Simulation summary

| crystal | symmetry | system | functional | remark | result |
|---|---|---|---|---|---|
| ScFe6Ga6 | C2/m | Al substituting for Ga (site 2 of 3), 1 in 12 | r²SCAN | - | density of electronic states g(E) within roughly 0.4 eV on either side of the Fermi level 0.467 states/eV per atom; DOS spin polarization near EF 0.19 %; total magnetic moment per cell 25.71 μB; maximum local spin moment 2.449 μB |
| MgScTi4Ni6 | I4/mmm | - | r²SCAN | - | density of electronic states g(E) within roughly 0.4 eV on either side of the Fermi level 0.920 states/eV per atom; ΔE_mix vs. P4/mmm ScTi₂Ni₃ and P4/mmm MgTi₂Ni₃ -3.979 meV atom⁻¹ |
| tungsten titanium molybdenum telluride WTiMo₂Te₈ | P6̄m2 | - | LDA | - | density of electronic states g(E) within roughly 0.4 eV on either side of the Fermi level 0.300 states/eV per atom |
| scandium nickel boride Sc₃Ni₇B₂ | C2/m | Nᵢ⁰ center, cell size N_atoms = 36 | r²SCAN | - | density of electronic states g(E) within roughly 0.4 eV on either side of the Fermi level 0.509 states/eV per atom |
| ordered Sn₀.₄Si₀.₂Ge₀.₄ | P1 | - | optB88-vdW | doubtful: the average over energy may be far from the value at the Fermi level itself, and can even change the other way | density of electronic states g(E) within roughly 0.4 eV on either side of the Fermi level 0.094 states/eV per atom |
| dicalcium cuprate | Immm | Al_Cu center, 1 of 5 replaced | rev-vdW-DF2 | - | density of electronic states g(E) within roughly 0.4 eV on either side of the Fermi level 0.153 states/eV per atom |
| intermetallic TiV₂Co₉ | P4/mmm | Nb_V center, 1 of 8 replaced | mBEEF | - | density of electronic states g(E) within roughly 0.4 eV on either side of the Fermi level 0.739 states/eV per atom |
| padmaite (PdBiSe) | - | Hᵢ⁰ center, cell size N_atoms = 24 | r²SCAN | - | density of electronic states g(E) within roughly 0.4 eV on either side of the Fermi level 0.371 states/eV per atom |
| intermetallic TaW₂Mo₃ | P4/mmm | vanadium dopant on a Ta site, 1 of 4 replaced | r2SCAN+SOC | - | density of electronic states g(E) within roughly 0.4 eV on either side of the Fermi level 0.457 states/eV per atom |
| Ag₄GeSb₃Te₈ | R3̄m | Se_Te center (next to 3 Ag and 3 Sb), 6.25% Se substitution | LDA | - | density of electronic states g(E) within roughly 0.4 eV on either side of the Fermi level 0.307 states/eV per atom |
| Ti₃Pt₃Ge₂Si | P6̄2m | - | HSE06 | doubtful: the average over energy may be far from the value at the Fermi level itself, and can even change the other way | density of electronic states g(E) within roughly 0.4 eV on either side of the Fermi level 0.398 states/eV per atom |
| Bi2CuO4 | P4/ncc | Pt substituting for Bi, 1 in 8 | GGA-PBEsol | not the ground state; doubtful | density of electronic states g(E) within roughly 0.4 eV on either side of the Fermi level 0.222 states/eV per atom; DOS spin polarization near EF -36.75 %; total magnetic moment per cell 3 μB |
| intermetallic Y₂Pt₃CuGa₄ | C222 | Lu_Y center, 1 of 6 replaced | GGA-PBEsol | - | density of electronic states g(E) within roughly 0.4 eV on either side of the Fermi level 0.516 states/eV per atom |
| ScHf5N6 | C2/m | neutral Sc-on-Hf antisite (site 2 of 3), 36-atom cell | r²SCAN | - | density of electronic states g(E) within roughly 0.4 eV on either side of the Fermi level 0.277 states/eV per atom |
| intermetallic CoPd₈ | I4/mmm | - | r²SCAN | - | density of electronic states g(E) within roughly 0.4 eV on either side of the Fermi level 1.037 states/eV per atom; DOS spin polarization near EF -30.87 %; maximum local spin moment 2.365 μB |
| copper chromium tantalum sulfide Cu₂Cr₃TaS₈ | P2/m | Al_Cr center (site 2 of 2), 1 of 6 replaced | GGA-PBEsol | not the ground state | density of electronic states g(E) within roughly 0.4 eV on either side of the Fermi level 0.319 states/eV per atom; DOS spin polarization near EF 27.17 %; total magnetic moment per cell 14.59 μB; maximum local spin moment 2.636 μB |